Task: estimate the PBE+D3(BJ) result for Ge4S5Te3 (Pm).
Answer: volume 22 Å³/atom

Q: What does DFT (PBEsol) give for NbW2Mo (P4mm, no. 99)?
A: The elastic constant C13 is 175.0 GPa, the elastic constant C33 is 473.3 GPa, the elastic constant C44 is 108.2 GPa, the Drude plasma energy (mean over directions) is 7.518 eV, the Drude plasma energy (in the basal plane) is 7.548 eV and the Drude plasma energy (along c) is 7.458 eV.

Q: What does DFT (PBEsol) give for InB2N3 (P3m1)?
A: The energy of formation is -0.2 eV/atom.

Task: estimate the DFT (PBEsol) result for LiTi8O13 (R-3, no. 148) (pressurized to 8 GPa).
Answer: volume 10 Å³/atom